Simulation summary

[DFT (PBE)] TiRuAl2 (#216): E_f = -0.56 eV atom⁻¹